First-principles data

[r²SCAN ΔSCF on r²SCAN+rVV10 geometries] hydroxyl-terminated monoclinic HfO2 (-111) (terminal OH: 2.3 nm⁻², bridging OH: 2.3 nm⁻², H2O: 2.3 nm⁻²), surface Hf atom (bonded to 6 O, and to O of the adsorbate; 1.9 Å below the adsorbate-free surface's top heavy atom) beside the adsorbed product of the step O-H* + AlMe2(OiPr) → O-AlMe(OiPr)* + CH4, coverage 0.76 per nm² (remark: its lab check passed, but had no case like this; the product may have lower forms; less sure for a transition metal in a compound): ΔBE(Hf 4f7/2) vs. the substrate peak = 0.27 eV, Hf 4f7/2 XPS shift due to initial-state effects, measured from the substrate's own peak = 0.20 eV, Hf 4f7/2 final-state shift vs. the substrate line = 0.07 eV